Calculated properties

With PBE+D3(BJ), we obtain for a sheet of BiSb3Te6 [Cm] (1 layer) an electron affinity (EA) of 3.95 eV.

With PBE+D3(BJ), we obtain for a free-standing 2D crystal of BiSbSe3 [R3m] (number of layers: 1) (remark: doubtful) an electron affinity (EA) of 4.94 eV.

Experiment gives PbS (Fm-3m) an electron affinity of 4.6 eV (300 K). Calculations on the (110) surface of galena (PbS) [Fm-3m] (t_film = 12.5 Å) with HSE06@PBE yield an electron affinity (EA) of 3.35 eV.

In the lab, In2O3 (Ia-3) shows an electron affinity of 4.5 eV. With RPBE, we obtain for the (0001) surface of rh-In2O3 (t_film = 7.4 Å) an electron affinity (EA) of 4.93 eV.

With HSE06@PBE, we obtain for the (11-20) surface of ordered Hg0.5Zn0.5S [P3m1] (t_film = 3.9 Å) an electron affinity (EA) of 3.56 eV.

Experiment gives CdSe (hexagonal, P63mc) an electron affinity of 4.95 eV. With DFT (PBEsol), we obtain for the (110) surface of zinc-blende CdSe [F-43m] (t_film = 10.7 Å) an electron affinity (EA) of 4.44 eV.

Calculations on a (10-10) film of ZnSe (about 14 Å thick, with Te for the outermost Se) with HSE06@PBE yield an electron affinity (EA) of 3.48 eV.

Calculations on a free-standing 2D crystal of PbZnSeTe [R3m] (number of layers: 1) with DFT (LDA) (remark: doubtful) yield an electron affinity (EA) of 4.61 eV.